Calculated properties

Task: estimate the r²SCAN result for Li2LaP2 (I4/mmm).
Answer: highest vibration at Γ, without the longitudinal shift 425 cm⁻¹, lowest optical vibration 141 cm⁻¹ and root-mean-square frequency of the vibrations 272 cm⁻¹

Q: What does r2SCAN+rVV10 give for InGe2Se2Br3 (R3m)?
A: The hole mass in the heaviest direction is 11.83 mₑ, the holes' distance to the next band at their edge is 0.47 eV, the electrons' least distance to the next band, among the states near their edge is 1.30 eV, the holes' least distance to the next band, among the states near their edge is 0.41 eV and the mean hole mass within the layers is 0.86 mₑ.

Task: estimate the r²SCAN result for IrSBr (Pmmn).
Answer: electronic permittivity 16.40

Q: What does crystal optics for second-harmonic generation (r2SCAN's bands, shifted to HSE06's gap) give for LiAlS2 (Pna21) (wavelength: 1064)?
A: The birefringence at 1064 nm is 0.032 and the shortest phase-matched harmonic is 661 nm.